Q: What does GGA-PBEsol give for diffusion of the pair of substitutional As and a vacancy on Si sites along the Σ5 (001) twist grain boundary in diamond-cubic Si (charge 0) (remark: not checked against measurements)?
A: The segregation energy with respect to the identical defect in bulk silicon (negative = favourable) is -1.75 eV.